DFT results

formula; space group; case; functional; remark; result; measured
Cd2In2O5; No. 164; -; PBE+D3(BJ); -; computed band-gap energy 0.4 eV; -
lithium aluminum selenide; No. 166; neutral Al vacancy, 28-atom supercell, referenced to the pure elements; PBE+D2; doubtful: it includes the strain energy of another functional's geometry; defect formation energy 4.4 eV; -
Mg2In4SbAs; No. 9; -; DFT (PBEsol); -; "mean nearest-neighbour (NN) distance of antimony for a coordination number of 7 3.087 Å; mean nearest-neighbour (NN) distance of arsenic for a coordination number of 7 2.859 Å"; -
D019 Ti3Ga; No. 194; -; DFT (r2SCAN); -; computed gap between the highest occupied and lowest unoccupied levels 0.000 eV; -
CaCuP; No. 194; neutral Cu antisite on the P site, 24-atom supercell, referenced to the pure elements; PET-MAD-S 1.6 (machine-learned potential); -; defect formation energy 3.4 eV; -
chalcopyrite copper indium diselenide; No. 122; substitutional Si impurity at the In site, 1/8 substitution; SevenNet-0 (machine-learned potential); -; substitution energy 0.9 eV; -
Ni3Fe; I4/mmm; (100) surface, 7.1 Å film; DFT (PBE); -; work function φ 4.7 eV; -
InGaSeTe; -; substitutional Cd impurity at the In site in a sheet, Cd doping level: 11.1%; DFT (LDA); doubtful; work function φ 5.2 eV; -
In3Al2P2As3; No. 8; neutral Al antisite on the In site (next to 4 As), 30-atom supercell; HSE06@PBE; -; "computed largest eigenvalue gap in the neighborhood of the Fermi level 1.052 eV; computed gap between the highest occupied and lowest unoccupied levels 1.052 eV"; -
BiP6; No. 2; -; DFT (PBEsol); -; "lattice parameter a 3.468 Å; lattice parameter b 5.628 Å; c 7.174 Å; mass per unit volume 5.077 g/cc; mean nearest-neighbor separation 2.354 Å; mean nearest-neighbour (NN) distance of bismuth for a coordination number of 6 2.894 Å"; -
magnesium silicon nitride (11-20) surface; No. 156; 9.3 Å thick film; DFT (PBEsol); -; specific surface energy 0.9 J/m2; -
NbPS; No. 71; -; AM05; -; N(E) within ~0.4 eV of EF 0.497 states/eV per atom; -
ordered Sc0.6Al0.4N; No. 12; -; SevenNet-0 (machine-learned potential); -; lowest Γ-point phonon frequency excluding acoustic modes (imaginary reported as negative) -69.87 cm^-1; -
Sr2PdPt3; No. 166; -; r²SCAN+rVV10; doubtful: it includes the strain energy of another functional's geometry; ΔHf -0.9 eV/atom; -
rhodium; -; neutral native Rh interstitial, 27-atom supercell, referenced to the pure elements; MACE-MPA-0 (machine-learned potential); -; defect formation energy 7.6 eV; -
calcium monosilicide; -; (001) film, slab thickness of about 8 Å; DFT (PBE); -; "lattice parameter a 4.525 Å; lattice parameter b 10.75 Å; mean nearest-neighbor separation 2.745 Å; thickness d from the bottommost to the topmost atom 6.247 Å"; -
HfZrGe2O8; No. 82; -; MACE-MPA-0 (machine-learned potential); -; "S-wave velocity of the polycrystalline material 3.591 km/s; Debye temperature from elastic constants 542.5 K"; -
InGaO3; No. 161; -; DFT (r2SCAN); -; me* 0.21 m_0; -
rutile (titanium dioxide); -; (110) facet, 16.2 Å thick film; DFT (r2SCAN); -; electron affinity χ 5.6 eV; TiO2 (rutile, P42/mnm): electron affinity 3.9 eV (approximate)
magnesium acetylide (001) surface; No. 139; 16.9 Å thick film; DFT (LDA); -; electron affinity χ 5.1 eV; -
GaAlN2; Pmn21; (100) surface, 6.3 Å film; DFT (PBE); -; electron affinity χ 3.6 eV; -
chalcopyrite CuAlS2; I-42d; Zn substituting for Cu, 1 in 8; DFT (PBE); doubtful; "cell spin magnetic moment 0.161 μ_B; largest on-site spin moment 0.015 μ_B"; -
ordered NbAs0.5P0.5 (010) surface; No. 44; 5.1 Å thick film; DFT (PBEsol); -; work function φ 4.5 eV; -
silica (110) surface; No. 82; 12.5 Å thick film; DFT (PBE); -; valence band maximum below the vacuum level 8.1 eV; SiO2 (amorphous): ionisation energy 9.4 eV